DFT results

Calculations on CdI2-type vanadium diiodide (space group #164) ([1-100] axis strained uniaxially by +3%) with LDA yield a net magnetic moment μ of 1.00 μ_B/atom.